rev-vdW-DF2 run on low-cristobalite SiO2(101) (single-silanol coverage: 4.9 nm⁻²), band of the O-H stretch of weakly hydrogen-bonded OH bonded to Si (one mode per cell) at the reacting site after the step O-Ru(C5H5)(CO)2* + H2O → O-Ru(OH)(CO)2* + CpH (earlier: RuCpEt(CO)2 binds at O-H and loses Et as C2H6), computational cell 1.6 nm² in area (remark: the product may have lower forms) finished: mean length of the stretching bonds = 0.980 Å
r²SCAN+rVV10 run on clean Ru(0001), band of the symmetric Ru-C stretch of CH3 bonded to three Ru (one mode per cell) at the reacting site after the step NMe2* → NMe* + CH3* (earlier: NMe2 is adsorbed alone), computational cell 1.0 nm² in area (remark: the product may have lower forms) finished: mean length of the stretching bonds = 2.291 Å, Cartesian force constant between the bond's two atoms (along the bond) = 2.1 eV/Å²